Relaxed structures from a DFT study of Os on Mg's site in MgO (Fm-3m)

They can include metastable forms, forms that only their symmetry keeps from distorting, and reference structures, such as a clean host or a free molecule. Many lattices were held, and may come from another functional. Learned potentials proposed many of the starting structures, and made any amorphous part.

A supercell with the defect (79 Mg, 80 O and 1 Os atoms, charge +3, net moment 3 μB), relaxed in HSE06:
160
Lattice="4.2038 8.4076 -8.4076 8.4076 8.4076 4.2038 8.4076 -8.4076 4.2038" pbc="T T T"
O 6.283 6.327 -6.329
Mg 4.203 6.239 -6.241
Mg 6.369 8.407 -6.242
O 8.414 2.084 -4.205
Mg 10.444 2.169 -4.205
O 2.102 4.204 -4.204
Mg 4.202 4.192 -4.191
O 6.299 4.206 -4.208
Mg 8.394 4.216 -4.206
O 10.529 4.197 -4.206
O 4.203 6.324 -4.21
Mg 6.309 6.299 -4.192
O 8.402 6.308 -4.215
Mg 10.506 6.32 -4.207
O 6.282 8.408 -4.215
Mg 8.419 8.408 -4.2
O 10.504 8.408 -4.211
O 8.402 10.508 -4.214
Mg 10.506 10.495 -4.207
O 10.528 12.618 -4.206
O 12.611 0 -2.237
Mg 6.306 0 -2.102
O 8.419 0 -2.126
O 2.079 2.081 -2.079
Mg 4.215 2.108 -2.105
O 6.306 2.1 -2.102
Mg 8.396 2.108 -2.099
O 10.532 2.081 -2.125
O 14.69 2.081 -2.125
O 4.199 4.201 -2.095
Mg 6.306 4.204 -2.102
O 8.412 4.201 -2.109
Mg 10.504 4.218 -2.099
O 12.609 4.197 -2.121
Mg 14.716 4.218 -2.096
O 6.306 6.307 -2.102
Mg 8.407 6.301 -2.116
O 10.506 6.307 -2.105
Mg 12.608 6.32 -2.098
O 14.71 6.307 -2.098
Mg 16.802 6.301 -2.106
Mg 6.306 8.408 -2.102
O 8.403 8.408 -2.121
Mg 10.514 8.408 -2.117
O 12.604 8.408 -2.097
Mg 14.698 8.408 -2.107
O 16.824 8.408 -2.078
Mg 8.407 10.515 -2.116
O 10.506 10.508 -2.105
Mg 12.608 10.495 -2.098
O 14.71 10.508 -2.098
Mg 16.801 10.514 -2.106
Mg 10.504 12.597 -2.099
O 12.609 12.618 -2.121
Mg 14.716 12.597 -2.096
Mg 10.446 0 -2.038
Mg 12.611 2.168 -2.037
Mg 8.409 8.407 -0.092
Mg 6.32 -2.107 0
O 8.418 -2.1 -0.006
Mg 10.505 -2.107 0.013
Os 0 0 0
O 1.965 0 0
Mg 4.296 0 0.002
O 6.325 0 -0.004
Mg 8.403 0 0.011
O 10.533 0 -0.009
O 4.197 2.083 0.001
Mg 6.319 2.107 0
O 8.418 2.1 -0.006
Mg 10.505 2.107 0.014
O 12.61 2.084 -0.007
Mg 14.716 2.108 0.012
Mg 2.167 2.169 0.001
Mg 4.217 4.216 0.002
O 6.312 4.206 0.004
Mg 8.409 4.192 -0.013
O 10.509 4.204 0
Mg 12.61 4.216 0.013
O 14.707 4.201 -0.005
Mg 16.802 4.192 -0.002
Mg 18.852 6.239 -0.001
Mg 6.303 6.299 -0.012
O 8.409 6.324 0.007
Mg 10.514 6.3 -0.014
O 12.601 6.308 0.006
Mg 14.699 6.3 0
O 16.822 6.324 -0.001
O 10.485 8.407 0.009
Mg 12.616 8.408 -0.011
O 14.694 8.408 0.004
Mg 16.724 8.408 -0.002
O 19.054 8.407 -0.001
Mg 10.514 10.515 -0.014
O 12.601 10.508 0.006
Mg 14.7 10.515 0.001
Mg 12.61 0 0.091
Mg 8.409 6.238 2.037
Mg 10.574 8.408 2.038
O 4.204 -4.204 2.102
Mg 6.303 -4.189 2.096
O 8.41 -4.21 2.121
Mg 10.515 -4.189 2.099
Mg 4.218 -2.107 2.106
O 6.309 -2.101 2.098
Mg 8.411 -2.088 2.098
O 10.513 -2.101 2.105
Mg 12.612 -2.107 2.116
O 4.195 0 2.078
Mg 6.321 0 2.107
O 8.415 0 2.097
Mg 10.505 0 2.117
O 12.616 0 2.121
Mg 4.217 2.107 2.106
O 6.309 2.101 2.098
Mg 8.411 2.088 2.098
O 10.513 2.101 2.105
Mg 12.612 2.107 2.116
O 14.713 2.1 2.102
O 4.204 4.204 2.102
Mg 6.303 4.189 2.096
O 8.41 4.21 2.121
Mg 10.516 4.189 2.099
O 12.607 4.206 2.109
Mg 14.713 4.204 2.102
O 16.82 4.206 2.095
O 6.329 6.327 2.125
O 10.487 6.327 2.125
Mg 12.623 6.299 2.099
O 14.713 6.307 2.102
Mg 16.804 6.299 2.105
O 18.94 6.326 2.079
O 12.6 8.408 2.126
O 8.408 8.408 2.24
O 8.408 -6.442 4.204
O 10.49 -4.21 4.206
Mg 8.408 -4.109 4.204
O 8.408 -2.085 4.204
Mg 10.513 -2.088 4.207
O 12.617 -2.1 4.214
Mg 8.408 0 4.204
O 10.515 0 4.211
Mg 12.6 0 4.2
O 14.737 0 4.215
O 8.408 2.085 4.204
Mg 10.513 2.088 4.207
O 12.617 2.1 4.215
Mg 14.71 2.108 4.192
O 16.816 2.083 4.21
Mg 8.407 4.109 4.204
O 10.49 4.21 4.206
Mg 12.625 4.192 4.206
O 14.72 4.201 4.208
Mg 16.817 4.216 4.19
Mg 10.575 6.239 4.205
O 12.605 6.324 4.205
O 8.408 6.442 4.204
Mg 14.649 0 6.242
Mg 16.816 2.169 6.24
O 14.737 2.081 6.329
